B6 O12 Se1 Zn4 (I-43m, No. 217)
functional: r²SCAN
vibrational frequency with the highest IR intensity: 874 cm-1
IR intensity of the most intense mode: 12950 km/mol
sum of infrared (IR) band intensities: 20731 km/mol
maximum polar LO phonon wavenumber: 1138 cm-1

Ba2 Fe1 O6 Sc1 (Fm-3m, No. 225)
functional: r²SCAN+U and HSE06
vibrational frequency with the highest IR intensity: 211 cm-1
IR intensity of the most intense mode: 10308 km/mol
sum of infrared (IR) band intensities: 15724 km/mol
maximum polar LO phonon wavenumber: 658 cm-1

Al2 O12 Si4 (P-1, No. 2)
functional: r²SCAN+rVV10 and r²SCAN
vibrational frequency with the highest IR intensity: 1045 cm-1
IR intensity of the most intense mode: 2512 km/mol
sum of infrared (IR) band intensities: 12496 km/mol
maximum polar LO phonon wavenumber: 1221 cm-1

M′-type SmTaO$_{4}$
functional: r²SCAN
vibrational frequency with the highest IR intensity: 653 cm-1
IR intensity of the most intense mode: 1166 km/mol
sum of infrared (IR) band intensities: 5947 km/mol
maximum polar LO phonon wavenumber: 829 cm-1

FePS (P21/c)
functional: r²SCAN
vibrational frequency with the highest IR intensity: 378 cm-1
IR intensity of the most intense mode: 964 km/mol
sum of infrared (IR) band intensities: 3014 km/mol
maximum polar LO phonon wavenumber: 508 cm-1

Mg2 Se4 Sn1 (Pnma, No. 62)
functional: r²SCAN+rVV10 and r²SCAN
vibrational frequency with the highest IR intensity: 233 cm-1
IR intensity of the most intense mode: 358 km/mol
sum of infrared (IR) band intensities: 2223 km/mol
maximum polar LO phonon wavenumber: 321 cm-1

Cu1 In1 S4 Sn1 (Imma, No. 74)
functional: r²SCAN
vibrational frequency with the highest IR intensity: 219 cm-1
IR intensity of the most intense mode: 718 km/mol
sum of infrared (IR) band intensities: 2181 km/mol
maximum polar LO phonon wavenumber: 353 cm-1

Cu6 Nb1 Ta1 Te8 (P-4m2, No. 115)
functional: r²SCAN+rVV10 and r²SCAN
vibrational frequency with the highest IR intensity: 264 cm-1
IR intensity of the most intense mode: 60.1 km/mol
sum of infrared (IR) band intensities: 232 km/mol
maximum polar LO phonon wavenumber: 267 cm-1